Formula  Symmetry  System  Theory  Remark  Result
NaAc2FeSe6  Fm-3m  -  r2SCAN+rVV10  doubtful  spin polarisation near the Fermi level -27.45 %
ordered AmAs0.25P0.75  Pm-3m  -  DFT (PBEsol)  -  spin polarisation near the Fermi level 99.03 %; largest spin moment on one atom 5.773 μB
VTiSe3Te  Cm  -  r2SCAN+D3(BJ)  -  spin polarisation near the Fermi level 64.39 %; largest spin moment on one atom 1.513 μB
AgNi2VS4  P-42m  -1% biaxial strain in the (001) plane  DFT (PBEsol)  -  spin polarisation near the Fermi level -42.70 %; largest spin moment on one atom 0.494 μB; magnetocrystalline anisotropy (positive for an easy axis) 0.040 meV/atom; magnetocrystalline anisotropy per volume (positive for an easy axis) 0.328 MJ/m³; orbital moment of the most magnetic element 0.053 μB; energy relative to the unstrained cell 1.293 meV/atom